Compound & Space group & Case & measured & Method & Remark & Result \\
\hline
Pd$_4$Mn$_4$Co$_2$PtFe & P1, triclinic & (4+4) SL & - & r2SCAN & - & DOS near E$_F$ (about ±0.4 eV) 0.606 states/eV per atom; spin polarization near E$_F$ -45.04 %; largest single-site spin moment (m$_{max}$) 4.004 Bohr magnetons \\
W$_2$B & Pbcn, orthorhombic & - & - & OFR2 & - & DOS near E$_F$ (about ±0.4 eV) 0.414 states/eV per atom \\
Pt$_3$Co & Pm-3m, cubic & - & - & rVV10 & - & ΔE$_f$ -0.04 eV/atom \\
AgAuIn4 & P4/nbm & 1 + 1 superlattice & - & vdW-DF-cx & doubtful & DOS near E$_F$ (about ±0.4 eV) 0.351 states/eV per atom \\
PtPdV$_6$ & P-4m2, tetragonal & (2+2) SL & - & PBEsol & - & incompressibility 228 GPa \\
Pb$_3$In$_3$Ir$_4$ & P2/m, monoclinic & (1+1) SL & - & PET-OMAD-S (machine-learned potential) & - & incompressibility 126 GPa \\
PdNiCo$_8$ & Pmmm, orthorhombic & (1+1) SL & - & MACE-MPA-0 (machine-learned potential) & - & mean atomic volume 11.5 A^3/atom \\
CaPt2Sb2 & P4/nmm & - & - & PET-MAD-S 1.6 (machine-learned potential) & - & mean atomic volume 22.7 A^3/atom \\
Zn$_6$CuGaTi$_4$ & P2/c, monoclinic & (2+2) SL & - & PBEsol & - & magnetization M 0.33 μB per atom \\
Cr$_2$P & Fm-3m, cubic & - & - & PBEsol & - & DOS near E$_F$ (about ±0.4 eV) 1.210 states/eV per atom; spin polarization near E$_F$ 41.84 %; largest single-site spin moment (m$_{max}$) 1.621 Bohr magnetons; magneto-crystalline anisotropy energy per atom (positive values indicate an easy axis) 0.000 meV/atom; K$_u$ 0.000 MJ/m³; orbital magnetic moment μ$_L$ of the most magnetic species -0.008 Bohr magnetons \\
Ba4AgAuO4F2 & C2/m & - & - & PBEsol & - & calculated band gap 2.38 eV \\
GaAuCuLaGe & Imm2, orthorhombic & (3+3) SL & - & HSE06 & - & ΔE$_f$ -0.64 eV/atom \\
NbS$_2$ & R-3m, rhombohedral & - & NbS2 (phase not stated): formation enthalpy -356 kJ/mol, or -1.23 eV/atom (298.15 K) & r2SCAN & doubtful: it includes the strain energy of another functional's geometry & ΔE$_f$ -1.13 eV/atom \\
Ni$_2$VHfGe$_2$ & Pmm2, orthorhombic & (1+1) SL & - & OFR2 & - & magnetization M 0.27 μB per atom \\
TiZrK$_2$O$_6$ & P2/m, monoclinic & (2+2) SL & - & HSE06 & - & ΔE$_f$ -2.46 eV/atom \\
Pt$_3$RuZn & P2/m, monoclinic & (1+1) SL & - & SevenNet-0 (machine-learned potential) & - & mean atomic volume 15.1 A^3/atom \\
AgGa3AsPSe2 & Pm & 2 + 2 superlattice & - & r2SCAN & doubtful & directional harmonic mean hole mass ⟨1/m$_h$*⟩⁻¹ 0.223 m_e \\
perovskite-type NbRbO$_3$ & Amm2, orthorhombic & - & - & r2SCAN & - & effective mass of electrons 0.63 m_e \\
GaCoFeMn & Pmm2, orthorhombic & (2+2) SL & - & PBEsol & doubtful & DOS near E$_F$ (about ±0.4 eV) 0.829 states/eV per atom; spin polarization near E$_F$ 26.60 %; largest single-site spin moment (m$_{max}$) 2.446 Bohr magnetons \\
Cs2Cu2SSe & Amm2 & - & - & HSE06 & - & effective mass of electrons 0.43 m_e \\
Mg$_2$SrGe$_2$ & I4/mmm, tetragonal & - & - & r2SCAN & - & ΔE$_f$ -0.53 eV/atom \\
NbTaBi$_2$O$_8$ & P-1, triclinic & (2+2) SL & - & PBEsol & doubtful & effective mass of electrons 1.50 m_e \\
SnIn & P-6m2, hexagonal & (3+3) SL & SnIn (phase not stated): band gap 0 eV (a metal, no gap) & r2SCAN & - & calculated band gap 0.00 eV \\
V3Mo3RhGa & R3 & 1 + 1 superlattice & - & LDA (VWN) & - & DOS near E$_F$ (about ±0.4 eV) 1.110 states/eV per atom \\